Within r2SCAN, an In atom (bonded to 6 O; 2.64 Å from the defect) at an O vacancy (charge +2; the missing O was bonded to 2 In, 1 Ga and 1 Zn; nearest metals In at 2.3 Å, In at 2.6 Å, Zn at 2.7 Å, Ga at 2.7 Å and In at 3.4 Å) in a-In–Ga–Zn–O with cation ratio In:Ga:Zn = 2:3:1 (remark: such values missed their lab check, which had only other elements; a learned potential made the glass) is found to have a ¹¹⁵In nuclear quadrupole coupling constant (C_Q) of 213 MHz and a quadrupole asymmetry parameter η of 0.26.
Within LAK on r2SCAN geometries, an In atom (bonded to 5 O at 2.09 to 2.22 Å) in In-Zn-O in the amorphous phase (In:Zn at. ratio 5:1) (defect-free, quenched sample 3) (remark: such values missed their lab check, which had only other elements; a learned potential made the glass) is found to have a ¹¹⁵In nuclear quadrupole coupling constant (C_Q) of 246 MHz.
Within LAK on r2SCAN geometries, an In atom (bonded to 5 O; 2.93 Å from the defect) at an O vacancy holding two H (charge +2; as one H on metal and a hydroxyl; the missing O was bonded to 1 In and 2 Ga; nearest metals Ga at 2.0 Å, Ga at 2.1 Å, In at 2.4 Å, In at 3.0 Å and Ga at 3.7 Å) in In-Ga-O in the amorphous phase (In:Ga at. ratio 2:1) (remark: such values missed their lab check, which had only other elements; a learned potential made the glass) is found to have a ¹¹⁵In nuclear quadrupole coupling constant (C_Q) of 162 MHz.
Within HSE06 on r2SCAN geometries, an In atom (bonded to 5 O; to 4 O without the defect; 1.95 Å from the defect) at an O vacancy (charge +2; the missing O was bonded to 2 In and 1 Zn; nearest metals Zn at 1.9 Å, In at 1.9 Å, In at 2.3 Å, In at 3.1 Å and In at 3.2 Å) in a-In–Ga–Zn–O with cation ratio In:Ga:Zn = 4:1:1 (remark: such values missed their lab check, which had only other elements; a learned potential made the glass) is found to have a ¹¹⁵In nuclear quadrupole coupling constant (C_Q) of -159 MHz.